Simulation summary

PBEsol gives neutral C at an interstitial site in NiPdSi4 (R-3m) (24-atom supercell) a density of states within about 0.4 eV of the Fermi level of 0.293 states/eV per atom. PBE+D3(BJ) gives a substitutional W impurity at the Nb site in SbNbS4 (P-6m2) (substituted fraction x = 1/4) (remark: doubtful) a density of states within about 0.4 eV of the Fermi level of 0.484 states/eV per atom. PBE gives NiHf6Sb2 (P31m) a density of states within about 0.4 eV of the Fermi level of 0.641 states/eV per atom. LDA predicts that a neutral vacancy on the C sublattice in Nb4C2PS (P-6m2) (+2.4% biaxial strain in the (0001) plane, 32-atom supercell) has a density of states within about 0.4 eV of the Fermi level of 0.395 states/eV per atom. LDA gives a substitutional La impurity at the Y site in YBr (yttrium monobromide) (P-3m1) (La doping level: 25%) a density of states within about 0.4 eV of the Fermi level of 0.986 states/eV per atom. r2SCAN predicts that a substitutional H impurity at the O site (next to 2 Ir and 1 Ti) in IrTiO4 (Cmmm) (substituted fraction x = 1/16) has a density of states within about 0.4 eV of the Fermi level of 0.295 states/eV per atom. PBEsol gives a substitutional P impurity at the S site (site 1 of 4) in WNbS2Se2 (Pm) (P doping level: 25%) (remark: doubtful: the cells may differ in a second way, such as a distortion that only some of them made, so their differences needn't come from the stated change) a density of states within about 0.4 eV of the Fermi level of 0.492 states/eV per atom. r2SCAN gives Ti3Nb3Al2C4 (P-3m1) a density of states within about 0.4 eV of the Fermi level of 0.301 states/eV per atom. PBEsol predicts that SrLaCuBO5 (P4bm) has a density of states within about 0.4 eV of the Fermi level of 0.098 states/eV per atom. RPBE gives a neutral Y-on-Co antisite in YScCo4B4 (P4/mmm) (40-atom cell) a density of states within about 0.4 eV of the Fermi level of 0.539 states/eV per atom. LDA gives Pd substituting for Cu in RuNiCu2Al4 (Cmmm) (25% Pd) a density of states within about 0.4 eV of the Fermi level of 0.373 states/eV per atom. rev-vdW-DF2 predicts that Nb3CN2 (P-6m2) has a density of states within about 0.4 eV of the Fermi level of 0.385 states/eV per atom. PBEsol predicts that a neutral W vacancy in TaWSi4 (Cmmm) (36-atom cell) has a density of states within about 0.4 eV of the Fermi level of 0.337 states/eV per atom. PBEsol predicts that a substitutional Ge impurity at the Ga site in GaTi2 (P6_3/mmc) (substituted fraction x = 1/12) has a density of states within about 0.4 eV of the Fermi level of 1.032 states/eV per atom. MS2 gives a neutral Al-on-Ru antisite (next to 8 Al, 3 Cu and 3 Ru) in Al2CuRu (Cmmm) (32-atom supercell) a density of states within about 0.4 eV of the Fermi level of 0.290 states/eV per atom. LDA predicts that a substitutional B impurity at the Si site in WSiC2 (R3m) (substituted fraction x = 1/7) has a density of states within about 0.4 eV of the Fermi level of 0.365 states/eV per atom.